Computed values

At the MACE-MPA-0 (machine-learned potential) level, Zn$_5$MgSe$_6$ (P3m1) shows a K$_0$ of 55 GPa. At the PBEsol level, RuH$_3$ (Pm$\bar{3}$m) shows a K$_0$ of 246 GPa.